WHfK₂O₆ (#225) was studied in r²SCAN, where its density equals 6.894 g/cm3, its mean NN distance equals 2.124 angstrom, its length of lattice vector a equals 8.026 angstrom and its avg. NN distance at the K site (3 neighbors) equals 2.838 angstrom. CuRuIrTi (#47) was studied in PET-OMAD-S (machine-learned potential), where its arithmetic mean of the Voigt and Reuss shear moduli equals 111.6 GPa, its Young's modulus (Voigt–Reuss–Hill average) equals 288.6 GPa, its Poisson's ratio (Voigt–Reuss–Hill average) equals 0.293, its longitudinal sound velocity vl (polycrystalline) equals 5.491 km/s, its aggregate shear-wave velocity VS equals 2.973 km/s and its Debye characteristic temperature from elastic data equals 416.9 K. Within PBEsol, ordered In₀.₃₇₅Ga₀.₆₂₅P₀.₂₅As₀.₇₅ (#160) (+1.6% biaxial strain parallel to (0001)) is found to have a lowest zone-center optical phonon frequency (negative if imaginary) of 26.29 cm⁻¹. Within HSE12, AlAuPt₂ (#123) (remark: without LO-TO splitting) is found to have a maximum zone-center phonon frequency (no LO-TO splitting) of 199 cm⁻¹. Co3Ag2Ru3 (P3m1) was studied in r2SCAN+rVV10 (remark: not the ground state), where its calculated bandgap equals 0.0 eV. Within r²SCAN, MgCN2 (P63/mmc) (at 3 GPa) is found to have a length of lattice vector a of 3.212 angstrom, a cell length c of 9.393 angstrom, a density of 2.545 g/cm3, a mean NN distance of 1.460 angstrom, a smallest first-neighbour distance of nitrogen of 1.223 angstrom and a maximum first-shell bond length around nitrogen of 1.223 angstrom. MoW₂Ta₂ (#107) (uniaxial ε_[100] = +3%, ε⊥ = 0) was studied in SevenNet-l3i5 (machine-learned potential), where its E_strained − E_unstrained equals 14.43 meV atom⁻¹ and its uniaxial stress σ (positive in tension) equals 8.774 GPa. Within HSE06, Sn₂ZrSc₃ (#115) (remark: doubtful: it includes the strain energy of another functional's geometry) is found to have a ΔEf of -0.6 eV/atom.